1. O vacancy near the amorphous Al₂O₃/amorphous InGa₃Zn₂O₈ interface, z = 0.3 Å into a-InGa₃Zn₂O₈ (z = 0 at interface 1), bonding neighbors: 1 Al, 1 Ga, 1 Zn: TASK (remark: one site in one model; shallow levels aren't counted; includes a wider rearrangement of the stack; a lower structure may be missing) most stable defect charge state with the Fermi energy at the amorphous InGa₃Zn₂O₈ valence-band edge 2 e, thermodynamically stable charge state for EF at the a-InGa₃Zn₂O₈ CBM 0.00 e
2. Ga vacancy with added 3 H near the interface of amorphous HfO₂ on amorphous InGa₃Zn₂O₈, d_int = 3.0 Å (in a-InGa₃Zn₂O₈, from interface #1): HISS (remark: one site in one model; shallow levels aren't counted; includes a wider rearrangement of the stack) most stable defect charge state with the Fermi energy at the amorphous InGa₃Zn₂O₈ valence-band edge 3 e, thermodynamically stable charge state for EF at the a-InGa₃Zn₂O₈ CBM 0.00 e